Computed values

According to GGA-PBEsol, the CaPtGeSi2(100) surface (I4mm) (12.8 Å film) has a near-Fermi-level density of states (DOS, window half-width ≈ 0.2 eV) of 0.348 states/eV per atom. At the HSEsol level, the CuSn2(100) surface (Pnma) (8.0 Å film) shows a near-Fermi-level density of states (DOS, window half-width ≈ 0.2 eV) of 0.396 states/eV per atom. At the r²SCAN level, the NbW2Ge2Si4(110) surface (I4mm) (4.6 Å film) shows a near-Fermi-level density of states (DOS, window half-width ≈ 0.2 eV) of 0.532 states/eV per atom. At the TASK level, the SrPd2InSn(100) surface (P4/nmm) (4.7 Å film) shows a near-Fermi-level density of states (DOS, window half-width ≈ 0.2 eV) of 0.553 states/eV per atom. At the HSE level, the (010) surface of NbW3Mo6 (P21/m) (4.4 Å film) shows a near-Fermi-level density of states (DOS, window half-width ≈ 0.2 eV) of 0.777 states/eV per atom. At the DFT-LDA level, the La2Sb(101) surface (P4/nmm) (8.2 Å film) shows a near-Fermi-level density of states (DOS, window half-width ≈ 0.2 eV) of 1.332 states/eV per atom. According to r2SCAN+rVV10, the Nb2RhCo(110) surface (P4/mmm) (5.9 Å film) has a near-Fermi-level density of states (DOS, window half-width ≈ 0.2 eV) of 1.180 states/eV per atom. At the r2SCAN+SOC level, the HfZrMoZn(110) surface (F-43m) (4.7 Å film) shows a near-Fermi-level density of states (DOS, window half-width ≈ 0.2 eV) of 1.179 states/eV per atom. At the r²SCAN level, the RhNiP(100) surface (P4/nmm) (3.5 Å film) shows a near-Fermi-level density of states (DOS, window half-width ≈ 0.2 eV) of 0.409 states/eV per atom. At the r²SCAN level, a film with its surfaces parallel to the (100) planes of ZrCoPt2 (about 8 Å thick ({110} on the underlying tetragonal axes), with Ni for the outermost Co) shows a near-Fermi-level density of states (DOS, window half-width ≈ 0.2 eV) of 0.863 states/eV per atom, a spin polarization around the Fermi energy of -39.98 % and a highest spin moment of any atom of 1.886 μB. At the r²SCAN level, the (110) surface of ZrRuFeSn (F-43m) (6.7 Å film) shows a near-Fermi-level density of states (DOS, window half-width ≈ 0.2 eV) of 0.697 states/eV per atom, a spin polarization around the Fermi energy of -33.81 % and a highest spin moment of any atom of 2.662 μB. According to r²SCAN, the Cu2NiAsS4(100) surface (I-42m) (13.0 Å film) has a near-Fermi-level density of states (DOS, window half-width ≈ 0.2 eV) of 0.482 states/eV per atom.